DFT results

At the r2SCAN meta-GGA level, a Ga atom (bonded to 4 O; 2.90 Å from the defect) at interstitial H (charge -1; as H on metal; nearest metals Ga at 1.7 Å, Zn at 1.8 Å, Ga at 2.9 Å, Zn at 2.9 Å and Ga at 3.2 Å) in amorphous InGaZnO4 (a-InGaZnO4) (remark: such values missed their lab check; a learned potential made the glass; usually not the lowest form at this charge; the sign means little, as η is near 1) shows a ⁷¹Ga quadrupole coupling C_Q (eQV_zz/h) of 14.4 MHz and an electric field gradient asymmetry parameter of 0.99.